DFT results

formula  symmetry  system  method  remark  result
c-[C(O)CCCHCHCH]* → CCCHCHCHCO* on Ir(100)  -  -  rev-vdW-DF2  not checked against measurements  reaction energy at infinite separation of the adsorbed species -0.73 eV
clean InN(0001) with a 2×2 In-adatom reconstruction  -  reaction Zn(C2H5)2(g) → ZnC2H5* + C2H5* (dissociative adsorption; ZnC2H5 goes to the In rest atom and C2H5 to the In adatom) at an adatom and the nearest rest atom (bare In and bare In), A = 1.30 nm² per surface cell  r2SCAN+rVV10  not checked against measurements; an electron probably moves on adsorption; its electronic state is in doubt; the surface has already gained unpaired spins  precursor-state adsorption energy before reaction (negative = bound) -1.16 eV
hydroxylated α-Al2O3(0001), with 15.3 bridging OH per nm²  -  surface O atom (bonded to H, and to Mo of the adsorbate; donating an H bond to O; 0.9 Å above the adsorbate-free surface's top heavy atom) beside reacted MoCl5 (turned into Cl5HMoO (with OH from the slab, with no bond to the surface)), coverage 0.73 per nm²  r2SCAN ΔSCF on r2SCAN+rVV10 geometries  its lab check passed, but had no case like this; other products may be lower  O 1s core ionization energy (relative to the vacuum level of the surface with no adsorbate, calibrated using one experimental peak) 535.48 eV; O 1s BE shift from the substrate signal 1.24 eV; O 1s initial-state shift vs. the substrate line 2.19 eV; final-state (screening) contribution to the O 1s binding energy shift from the substrate line -0.95 eV
atomic Cl adlayer on Rh(100)  -  in-plane cell area 1.16 nm²  rev-vdW-DF2  -  eΦ at an adsorbate coverage of 10.3 per nm² 5.65 eV; layer-averaged Bader charge of the adsorbates at a surface density of 10.3 nm⁻² -0.34 e; eΦ at an adsorbate coverage of 13.8 per nm² 5.70 eV; layer-averaged Bader charge of the adsorbates at a surface density of 13.8 nm⁻² -0.22 e
GeSe glass  -  one H2 molecule, static geometry at the minimum-energy site of one simulation cell, centre 3.35 Å from the closest atom of the guest-free glass, closest contact H···Se = 3.09 Å  r2SCAN+rVV10  a learned potential made the glass  QTAIM charge of the molecule -0.02 e; molecular bond distance d_mol 0.748 Å; maximum displacement d_max of any glass atom 0.07 Å; glass-network distortion energy ΔE_dist 0.00 eV
β-silicon nitride  -  B_Si–C_N complex, N site with Si coordination number 3 and average bond distance 1.74 Å, supercell moment 1 μB for charge -1, 0 μB for charge -2, metastable atomic arrangement for charge -1  DD-r2SCAN  the pair isn't bound at some charges  (-/2-) double acceptor level above the valence band 3.76 eV; (-/2-) double acceptor level below the conduction band 3.19 eV
Si3H8* dissociation to SiH3SiH2SiH2* + H* on the (110) face of Si-terminated Mo3Si carrying 3.0 CO per nm²  -  in-plane cell area 1.35 nm²  rev-vdW-DF2  this method missed its lab check on clean surfaces' barriers  activation energy of the reverse reaction from the separately adsorbed products 0.22 eV; TS energy vs. gas-phase reactant -1.95 eV; TS energy shift, covered minus clean surface, gas-referenced 0.04 eV
amorphous In-Ga-Zn oxide (In:Ga:Zn = 1:2:1)  -  Ga atom (with a share of the trapped electrons; neighbours O at 1.92, 1.92 and 1.99 Å; nearest metal In at 2.72 Å; 2.61 Å from the defect) at interstitial H (charge -1; as a hydroxyl; nearest metals Ga at 2.3 Å, Ga at 2.4 Å, In at 2.5 Å, Ga at 2.6 Å and In at 2.9 Å)  HSE06 ΔSCF on r2SCAN geometries  not checked against measurements; a learned potential made the glass; metals trap two of the electrons, and in HSE06 such forms are almost never as stable as charge +1; includes a lasting rearrangement of the glass; without the cell's charged background, about 0.2 eV higher per unit of positive charge  Ga 2p BE shift vs. mean Ga BE of the defect-free film -0.03 eV
surface step SiH2I2* → SiHI2* + H* on the Ni termination of δ-Ni2Si(100) (cell axes b < a < c) covered beforehand with 5.7 CO per nm²  -  in-plane cell area 1.05 nm²  harmonic transition-state theory on RPBE//rev-vdW-DF2  the layer rearranges into a higher form than its reference, and a lower one may exist; it may split as it lands; no saddle was found on the path  log10 of the forward rate constant in s⁻¹ at 200 °C 12.9; log10 of the forward rate constant in s⁻¹ at 300 °C 13.0; log10 of the forward rate constant in s⁻¹ at 400 °C 13.1
Si2CN4  Aea2  Ru on C's site, with the pure elements as reservoirs  rev-vdW-DF2 with HSE06 band edges  not converged with the cell's size; not checked against measurements  formation energy for EF in the middle of the band gap 4.84 eV; most stable charge state with the Fermi level at midgap -1 e
argutite (germanium dioxide)  -  point defect Nb_Ge, lowest-energy configuration for each charge state  HSE06 hybrid DFT  not checked against measurements  relaxation volume for q = +1, EF at the VBM 7.2 Å^3; ΔV_rel (q = +1, EF = EC) 15.7 Å^3; strain derivative of the defect formation energy, dE_f/dε, for biaxial tension in the (001) plane, q = +1, EF at the VBM -119 meV/%; strain derivative of the defect formation energy under uniaxial tension along [100], charge state +1, Fermi level at the VBM -33 meV/%
Y on Ta's site in amorphous Cu50Ta50  -  mean over sites  PBEsol on r2SCAN geometries  not checked against measurements; a learned potential made the glass; only 2 sites gave a value  substitution energy with bulk Y and bulk Ta as reference states 0.84 eV
Ca4Zr3O10 in the Ruddlesden-Popper structure  -  (001) film at +2% biaxial strain, space group Pc, the ideal Ruddlesden-Popper cell's axes a ≤ b, single domain at 0 K and fixed strain  r2SCAN+rVV10 with PBEsol's Born charges and ε∞  not checked against measurements; the Ruddlesden-Popper cell can't hold tilts that may lower it; r2SCAN+rVV10 missed a lab check of how strain shifts anatase's soft mode  induced polarization along the film normal at E = 1 MV/cm (softer bias polarity) 1.90 μC/cm²; energy-storage density W at 1 MV/cm normal to the film in the softer sense 0.96 J/cm³
wurtzite GaN  P63mc  B on Ga's site next to Fe on Ga's site, charge +1, spin 3, about C1 symmetry, nucleus: Fe with 4 N at 1.94 to 2.06 Å, part of the defect and with the most spin  PBEsol on HSE06 geometries  transition-metal guests' couplings missed their lab check; a state with opposed spins is lower; not HSE06's ground state; the orbital term is left out, and may be large  A_iso(⁵⁷Fe) -9.28 MHz; axial component T of the ⁵⁷Fe hyperfine tensor (A∥ = a_iso + 2T) -0.17 MHz
unpassivated clean GaSb(110) surface  -  reaction PH3(g) → PH2* + H* (dissociative adsorption; PH2 goes to the Ga atom and H to the Sb atom) at two bonded surface atoms (bare Ga and bare Sb), A = 1.58 nm² per surface cell  r2SCAN+rVV10  -  ZPE correction to the activation barrier, relative to the adsorbed state -0.12 eV; zero-point correction to ETS, with the separated reactants as the zero of energy -0.05 eV; ZPE correction to the adsorption energy of the unreacted adsorbed state 0.07 eV; difference in zero-point energy between the product and the separated reactants (product minus reactants) -0.01 eV
Ta  P42/mnm  interstitial H, another low site, H next to 4 Ta, 1.93 Å from the nearest ideal Ta site  r2SCAN meta-GGA  -  minimum H-Ta distance 1.97 Å
one excess Ni atom in hydrogenated a-Si with 10% H  -  charge -1, Fermi level at the gap centre, ⟨lowest-energy site⟩ averaged over the simulation cells  PBEsol on r2SCAN geometries  not checked against measurements; a learned potential made the glass; charge or spin leaves the guest in some cells; the glass settled further in some cells  E_sol vs. bulk Ni -0.26 eV; dissolution energy with respect to a free Ni atom -5.72 eV
amorphous Ga-Zn-O with Ga:Zn = 2:1  -  O atom (neighbours Ga at 1.80 Å (which has 4 O), Zn at 1.88 Å (4 O), Ga at 2.02 Å (5 O)), no defects, quench #1, broadening = 1 eV, energy calibrated to expt. ZnO peak  r2SCAN with half a core hole  such values missed their lab check; a learned potential made the glass  leading-edge position of the O K-edge XAS at σ_abs = 0.25 Mb 532.40 eV; center of gravity of the O K-edge absorption from 528 to 548 eV 539.38 eV; X-ray absorption peak energy Ep (O K edge, 1st of 3 peaks) 534.9 eV; O K-edge absorption peak energy (2nd of 3 peaks) 538.8 eV; energy position of peak 3 of 3 in the O K-edge absorption spectrum 544.2 eV
GaN/Si3N4 heterostructure formed on the polar surfaces of GaN  -  N dangling bond (backed by two Si and one Ga) (charge +1; 1.3 Å into the amorphous Si3N4 from the interface at the Ga face (0001) of GaN; nearest its centre are N at 0.0 Å, Si at 1.7 Å and Si at 1.8 Å) in a stack  PBEsol on HSE06 geometries  atoms' shifts narrowly missed their lab check; one small model of the interface; includes a wider rearrangement of the stack  defect-induced initial-state N 1s core-level shift for one atom 3.2 Å from the defect center 0.62 eV; defect-induced initial-state Ga 2p core-level shift for one atom 3.4 Å from the defect center 0.14 eV; defect-induced initial-state Si 2p core-level shift for one atom 3.5 Å from the defect center 0.14 eV; defect-induced initial-state N 1s core-level shift for one atom 3.5 Å from the defect center 0.43 eV
gas-phase dissociative ionization e⁻ + CoCp(CO)(py) → CoCp(CO) + pyridine⁺ + 2 e⁻  -  py: pyridine  ωB97M-V//ωB97X-D3(BJ)  not checked against measurements; a ground state's spin is unsure  thermodynamic energy threshold E_thr at 0 K 9.77 eV
F-terminated Ge(100)-(2×1) (one F per dimer atom)  -  etch step (*Ge)2(*GeF)GeF + H2O(g) → (*Ge)2(*GeF)Ge(OH) + HF(g) (H2O replacing F), simulation cell of 1.28 nm²  r2SCAN+rVV10  -  zero-point energy correction to the barrier relative to the adsorbed reactant -0.01 eV; ZPE correction to ETS (referenced to the separated reactants) 0.07 eV; zero-point energy correction to the adsorption energy prior to reaction 0.08 eV; ZPE(separated products) − ZPE(separated reactants) -0.02 eV
amorphous SrTiO3  -  reaction Ti-O + NH3 → Ti-NH2 + H-O of one molecule with one Ti-O bond, at one 1.98 Å bond picked for a low transition state and for a low product, with the attacked Ti bonded to 5 O, and the leaving O to 3 Ti and 1 Sr at angles of 96°, 107° and 156° to the bond, before the molecule comes  r2SCAN+rVV10  a learned potential made the glass  Bader effective charge of the Ti being attacked 2.22 e; QTAIM charge of the leaving O atom -1.32 e
a-InGaZnO (In:Ga:Zn = 2:1:2)  -  Ga atom (bonded to 4 O; 3.39 Å from the defect) at an O vacancy holding one H (charge +1; as H on metal; the missing O was bonded to 2 Ga and 1 Zn; nearest metals Ga at 1.7 Å, Zn at 2.1 Å, Ga at 2.8 Å, Zn at 2.9 Å and In at 3.4 Å)  r2SCAN meta-GGA  not checked against measurements; a learned potential made the glass; includes a lasting rearrangement of the glass; without the cell's charged background, about 0.2 eV higher per unit of positive charge; with the core hole its sign may differ  initial-state Ga 1s binding energy relative to the average for gallium in the defect-free film -0.23 eV; initial-state ΔBE(Ga 1s) vs. the same atom without the defect 0.06 eV
zircon-type ZrSiO4  -  P_Si–V_Si complex, Cs geometry, charge q = 0  r2SCAN meta-GGA  -  mean P–O distance (defect P to 4 O neighbours) 1.540 Å; O-O bond distance at the defect site 1.312 Å; net integrated spin magnetization 1 Bohr magnetons
fluorinated anatase TiO2(001), with 4.7 terminal F per nm²  -  recoil ejection of F from the surface, individual trajectory of fluorine recoiling perpendicularly outward from the very top of the slab, initial kinetic energy 7.188 eV, 1 F–Ti bond to the surface, 0 K, 1.28 nm² cell  r2SCAN molecular dynamics  -  displacement of F along the outward surface normal after 6.54 fs 0.54 Å; displacement of F along the outward surface normal after 14.17 fs 1.06 Å; displacement of F along the outward surface normal after 23.44 fs 1.58 Å; displacement of F along the outward surface normal after 32.68 fs 2.00 Å; displacement of F along the outward surface normal after 47.93 fs 2.58 Å; displacement of F along the outward surface normal after 62.62 fs 3.05 Å
In2O3 in the amorphous phase  -  O atom (neighbours In at 2.07 Å (which has 4 O), In at 2.11 Å (5 O), In at 2.14 Å (5 O); 2.1 Å from the defect) at an O vacancy (charge +2; the missing O was bonded to 4 In; nearest metals In at 2.2 Å, In at 2.6 Å, In at 2.7 Å, In at 2.8 Å and In at 3.6 Å), broadening of 1 eV, energy axis shifted so the ZnO peak matches experiment  r2SCAN with half a core hole  such values missed their lab check; a learned potential made the glass; includes a lasting rearrangement of the glass  leading-edge position of the O K-edge XAS at σ_abs = 0.25 Mb 531.44 eV; center of gravity of the O K-edge absorption from 528 to 548 eV 537.96 eV; X-ray absorption peak energy Ep (O K edge, 1st of 3 peaks) 533.9 eV; O K-edge absorption peak energy (2nd of 3 peaks) 536.5 eV; energy position of peak 3 of 3 in the O K-edge absorption spectrum 538.7 eV
unpassivated clean GaAs(110) surface  -  reaction AsH3(g) → AsH2* + H* (dissociative adsorption; AsH2 goes to the Ga atom and H to the As atom) at two top atoms that face each other across a trough (bare Ga and bare As), A = 1.35 nm² per surface cell  transition-state theory on ωB97M-V//r2SCAN+rVV10  r2SCAN+rVV10 missed its lab check on barriers  base-10 logarithm of the per-site rate (s⁻¹, per free site) of barrier crossing from the gas at 1 Torr and 400 °C 1.6; base-10 logarithm of the per-site rate (s⁻¹, per free site) of barrier crossing from the gas at 1 Torr and 550 °C 1.8; base-10 logarithm of the per-site rate (s⁻¹, per free site) of barrier crossing from the gas at 1 Torr and 700 °C 2.0; common logarithm of the rate constant in s⁻¹ for the adsorbed reactant to cross the barrier at 400 °C 7.3; common logarithm of the rate constant in s⁻¹ for the adsorbed reactant to cross the barrier at 550 °C 8.2; common logarithm of the rate constant in s⁻¹ for the adsorbed reactant to cross the barrier at 700 °C 8.9
IrSi  Pnma  Hf on Ir's site, rich limits set by the pure elements or spontaneous vacancies, ignoring other compounds  optB86b-vdW on r2SCAN geometries  not checked against measurements  Hf impurity formation energy in the Ir-rich limit, referenced to bulk Hf 0.20 eV; Hf impurity formation energy in the Si-rich limit, referenced to bulk Hf -1.09 eV
amorphous SiO2 with 4.1 × 10¹⁴ OH groups/cm²  -  reaction O-H* + O-PO(OMe)2* → (O)2PO(OMe)* + MeOH (later ligand exchange; following O-H* + PO(OMe)3 → O-PO(OMe)2* + MeOH; the grafted P is bonded to one O of the surface), in-plane supercell area of 1.45 nm²  r2SCAN+rVV10  one patch of a glass that a learned potential made; charges from the smooth valence density  Bader charge QB (reacting P, TS) 3.61 e
Mg_5 cluster on a 1T-HfS2 monolayer  -  minimum-energy configuration found, non-reacted with the surface  r2SCAN+rVV10  this method missed its lab check  island binding energy per atom with respect to well-separated adatoms (> 0 if bound) -0.08 eV; dissociation energy for loss of one atom as an isolated adatom 0.16 eV; ΔE per atom relative to bulk metal 0.37 eV; average energy per atom needed to remove all atoms of the cluster from the surface to vacuum as free atoms 1.44 eV; binding energy relative to separate adsorbed clusters of 3 and 2 atoms (positive if bound) 0.41 eV
hydroxyl-terminated hexagonal La2O3(0001) with a surface OH density of 10.0 nm⁻²  -  C atom (in C12H29N3Ta; bonded to 2 H, N and C; 2.4 Å above the adsorbate-free surface's top heavy atom; one of 3 alike) of the adsorbed product of the step O-H* + Ta(NtBu)(NEt2)3 → O-Ta(NtBu)(NEt2)2* + HNEt2, surface concentration Γ = 0.83 nm⁻²  PBEsol ΔSCF on r2SCAN+rVV10 geometries  not checked against measurements; one of several forms of this termination; the surface is metastable, as it has a lower form; the product may have lower forms; a little less sure, as it converged slowly  core-level C 1s binding-energy shift (relative to C bonded to 2 H, N and C in gaseous Ta(NtBu)(NEt2)3, a mean over 6 such atoms) -1.44 eV
B1 magnesium oxide  -  B_Mg–Ti_Mg complex, charge 0, spin 3/2, about C1 symmetry, nucleus: B with 3 O at 1.51 to 1.54 Å and 3 Mg at 2.51 to 2.54 Å, part of the defect, 3.03 Å from the atom with the most spin  DD-PBE0 on HSE06 geometries  a state with opposed spins is lower; the ground state is unsure  a_iso(¹¹B) 227 MHz; A_dip(¹¹B) (A∥ = A_iso + 2A_dip) 12.7 MHz; ¹¹B quadrupolar coupling constant CQ -1.58 MHz; integrated spin magnetization in the atom's Voronoi volume 0.682 electrons